Simulation summary

r²SCAN+rVV10 predicts that GeRu2Mo4Se8 (P-1) has a formation energy from the elements of -0.48 eV atom⁻¹.